At the ωB97M-V/C-PCM//B3LYP-D4 level, the aqueous cleavage of the Si-O bond of SiH-O at a corner of the cage Si4O6, whose other corners bear H (a cluster model of hydrogen silsesquioxane) by H3PO4 (3 further explicit waters, etchant at 1 mol/L, associative path) (remark: this method missed its lab check; the change with temperature is unreliable) shows a log10 of the Eyring rate per bond in s⁻¹ (80 °C, 1 mol/L of etchant) of 3.9 and a log10 of the Eyring rate per bond in s⁻¹ (160 °C, 1 mol/L of etchant) of 3.6.
At the r²SCAN-D4/SMD//B3LYP-D4 level, the reaction of HF with Si(OH)F2–OSi(OH)3 (model compound for SiO2) that cleaves the Si–O linkage in aqueous solution (3 additional explicit H₂O, etchant at 1 mol L⁻¹, associative reaction path) (remark: this method missed its lab check; the change with temperature is unreliable) shows a log10 of the Eyring rate per bond in s⁻¹ (80 °C, 1 mol/L of etchant) of 7.6.